Computed values

Within LDA, MnCoHfSi2 [I-4m2] is found to have a bulk modulus of 210 GPa.

As measured, InN (phase not stated) has a band gap of 0.7 eV (typical value). rock-salt InN was studied in PBEsol, where its computed band gap equals 0.0 eV.